HSE06 on r2SCAN geometries run on amorphous InGaZnO4 of low density (5.53 g/cm³), O atom (bonded to 2 Ga and 1 Zn at 1.85 to 2.02 Å), defect-free, quenched sample 2 (remark: such values missed their lab check; a learned potential made the glass; the sign means little, as η is near 1) finished: ¹⁷O NMR quadrupolar coupling parameter C_Q = 5.68 MHz
r2SCAN run on a-InGaZnO (In:Ga:Zn = 5:1:6), O atom (bonded to 1 In and 3 Zn; 2.80 Å from the defect) at an O vacancy holding two H (charge 0; as two H on metals; the missing O was bonded to 1 In and 3 Zn; nearest metals Zn at 1.9 Å, Zn at 1.9 Å, In at 2.1 Å, Zn at 2.2 Å and In at 3.6 Å) (remark: such values missed their lab check; a learned potential made the glass) finished: ¹⁷O NMR quadrupolar coupling parameter C_Q = 2.26 MHz, EFG tensor asymmetry = 0.60
LAK on r2SCAN geometries run on a-InGaZnO (In:Ga:Zn = 2:2:1), O atom (bonded to 2 In, 1 Ga and 1 Zn; 3.78 Å from the defect) at interstitial H (charge -1; as a hydroxyl; nearest metals Zn at 2.3 Å, Ga at 2.4 Å, Ga at 2.4 Å, In at 2.8 Å and In at 2.9 Å) (remark: such values missed their lab check; a learned potential made the glass; it may ionize in a larger cell; metals trap two of the electrons, and in HSE06 such forms are almost never as stable as charge +1) finished: ¹⁷O NMR quadrupolar coupling parameter C_Q = -2.41 MHz
HSE06 on r2SCAN geometries run on amorphous In-Ga oxide (In:Ga = 2:1), O atom (bonded to 3 In and 1 Ga; 3.04 Å from the defect) at interstitial H (charge -1; as H on metal; nearest metals In at 1.8 Å, In at 2.2 Å, In at 2.5 Å, In at 3.0 Å and In at 3.2 Å) (remark: such values missed their lab check; a learned potential made the glass; usually not the lowest form at this charge; includes a lasting rearrangement of the glass) finished: ¹⁷O NMR quadrupolar coupling parameter C_Q = 3.09 MHz
HSE06 on r2SCAN geometries run on a-GaZnO (Ga:Zn = 5:1), O atom (bonded to 3 Ga; 3.48 Å from the defect) at interstitial H (charge -1; as a hydroxyl; nearest metals Zn at 2.4 Å, Ga at 2.4 Å, Ga at 2.9 Å, Ga at 3.1 Å and Ga at 3.6 Å) (remark: such values missed their lab check; a learned potential made the glass; metals trap two of the electrons, and in HSE06 such forms are almost never as stable as charge +1; includes a lasting rearrangement of the glass) finished: ¹⁷O NMR quadrupolar coupling parameter C_Q = 5.43 MHz
LAK on r2SCAN geometries run on amorphous In-Ga-Zn oxide (In:Ga:Zn = 1:1:2), O atom (bonded to 3 In and 1 Zn at 2.00 to 2.31 Å), defect-free, quenched sample 4 (remark: such values missed their lab check; a learned potential made the glass) finished: ¹⁷O NMR quadrupolar coupling parameter C_Q = -3.09 MHz
r2SCAN run on a-InGaZnO (In:Ga:Zn = 3:1:1), O atom (bonded to 4 In and 1 Zn; 2.93 Å from the defect) at an O vacancy holding one H (charge +1; as H on metal; the missing O was bonded to 2 In and 2 Zn; nearest metals Zn at 1.8 Å, In at 2.2 Å, Zn at 2.6 Å, In at 3.1 Å and Ga at 3.1 Å) (remark: such values missed their lab check; a learned potential made the glass) finished: ¹⁷O NMR quadrupolar coupling parameter C_Q = 2.52 MHz, EFG tensor asymmetry = 0.89
LAK on r2SCAN geometries run on a-InGaZnO (In:Ga:Zn = 1:2:1), O atom (bonded to 2 Ga and 1 Zn; 2.61 Å from the defect) at interstitial H (charge +1; as a hydroxyl; nearest metals Zn at 2.4 Å, Zn at 2.5 Å, Zn at 2.7 Å, Ga at 3.1 Å and Ga at 3.1 Å) (remark: such values missed their lab check; a learned potential made the glass) finished: ¹⁷O NMR quadrupolar coupling parameter C_Q = 5.59 MHz
r2SCAN run on a-InGaZnO (In:Ga:Zn = 4:1:1), O atom (bonded to 3 In and 1 Ga; 2.61 Å from the defect) at an O vacancy holding two H (charge +2; as one H on metal and a hydroxyl; the missing O was bonded to 3 In and 1 Zn; nearest metals Zn at 1.9 Å, In at 2.1 Å, In at 2.2 Å, In at 2.4 Å and In at 3.6 Å) (remark: such values missed their lab check; a learned potential made the glass) finished: ¹⁷O NMR quadrupolar coupling parameter C_Q = 2.80 MHz, EFG tensor asymmetry = 0.69
HSE06 on r2SCAN geometries run on a-InGaZnO (In:Ga:Zn = 1:3:2), O atom (bonded to 2 In and 1 Ga; 3.49 Å from the defect) at interstitial H (charge -1; as a hydroxyl; nearest metals Ga at 2.4 Å, Ga at 2.5 Å, Ga at 2.5 Å, Ga at 2.7 Å and In at 3.3 Å) (remark: such values missed their lab check; a learned potential made the glass; it may ionize in a larger cell; metals trap two of the electrons, and in HSE06 such forms are almost never as stable as charge +1) finished: ¹⁷O NMR quadrupolar coupling parameter C_Q = 2.99 MHz
r2SCAN run on amorphous In-Ga-Zn oxide (In:Ga:Zn = 5:1:3), O atom (bonded to 3 In; 2.89 Å from the defect) at an O vacancy holding two H (charge +2; as one H on metal and a hydroxyl; the missing O was bonded to 3 In and 1 Zn; nearest metals In at 2.1 Å, In at 2.1 Å, In at 2.6 Å, Zn at 2.7 Å and In at 3.6 Å) (remark: such values missed their lab check; a learned potential made the glass; includes a lasting rearrangement of the glass) finished: ¹⁷O NMR quadrupolar coupling parameter C_Q = 4.65 MHz, EFG tensor asymmetry = 0.73
LAK on r2SCAN geometries run on a-InGaZnO (In:Ga:Zn = 3:2:1), O atom (bonded to 3 In and 1 Zn; 3.87 Å from the defect) at interstitial H (charge -1; as H on metal; nearest metals In at 1.9 Å, In at 2.0 Å, Ga at 2.8 Å, Ga at 3.0 Å and In at 3.5 Å) (remark: such values missed their lab check; a learned potential made the glass; the structure isn't a minimum in HSE06; usually not the lowest form at this charge) finished: ¹⁷O NMR quadrupolar coupling parameter C_Q = 3.94 MHz